Compound	Symmetry	Functional	Result
Ba2GaNbO6	No. 225	HSE06+BSE	lowest direct exciton binding energy 0.833 eV; index of refraction n at a wavelength of 589 nm accounting for electron-hole attraction 2.264
Al5P3O3	No. 25	LDA	electron effective mass m* 0.35 m_0